Crystal & Space group & Case & Functional & Result \\
\hline
Cd₃BeTe₄ & P6₃mc, No. 186 & - & HSE06 with spin-orbit coupling & excess of the least direct gap over the band gap by HSE06 with spin-orbit coupling 0.00 eV; narrowing of HSE06's band gap by spin-orbit coupling 0.30 eV \\
TiVGaC & P63mc & - & r2SCAN meta-GGA & shear modulus 121 GPa; Young's modulus 295 GPa \\
Bi2O3 & P21212 & (101) surface & r2SCAN meta-GGA & surface energy 0.43 J/m2 \\
BeGeAs₂ & I4̄2d, No. 122 & start: r²SCAN & G₀W₀@r2SCAN & least direct gap by G0W0 from r2SCAN 1.90 eV; excess of the least direct gap over the band gap by G0W0 from r2SCAN 0.37 eV \\
CaThN₂ & R3̄m, No. 166 & - & HSE06 hybrid DFT & theoretical least direct gap 2.24 eV \\
BeAl₂SnN₄ & Pc, No. 7 & - & r2SCAN meta-GGA & energy of formation -1.03 eV/atom \\
TaSeCl & F4̄3m, No. 216 & - & vdW-DF-cx & density 7.60 g/cm³; energy above competing phases 97 meV/atom; states at Fermi level 0.47 per eV per atom \\
ZrTe₂ & P6₃mc, No. 186 & - & r2SCAN+D4 & volume 32.2 Å³/atom \\
NaLiPbPt₂Ir₄B₇N₇Te₁₂ & P3, No. 143 & - & HSE06 hybrid DFT & theoretical least direct gap 0.35 eV \\
La₂UO₆ & Fddd, No. 70 & - & r2SCAN meta-GGA & theoretical band gap 1.90 eV \\
LaCo₉Si₄ & I4/mcm, No. 140 & H interstitial (Hᵢ) & r2SCAN meta-GGA & binding energy of one added H atom 0.20 eV; volume that one added H atom takes up 2.8 Å³; change of the cell's net moment with one H atom added 0.67 μB; net moment lost on adding one H atom -0.67 μB \\
Na₄Al₃Ge₃HO₁₂ & P4̄3n, No. 218 & - & derived from HSE06, and from the study of self-trapping (r2SCAN, with the carrier's self-interaction removed), with any spin-orbit correction & theoretical band gap, with any spin-orbit shift, less the depth of the self-trapped hole's level 2.54 eV \\